{"compound": "dissociation of adsorbed PtF6 into adsorbed PtF5 and F on Pt(111)", "method": "rev-vdW-DF2", "Pt–F distance in the transition state, breaking bond [Å]": 2.61, "imaginary frequency of the transition state (magnitude, rigid slab) [cm⁻¹]": 119, "transition-state net Bader charge of the adsorbate [e]": -1.30, "ZPE correction to the forward barrier [eV]": -0.03}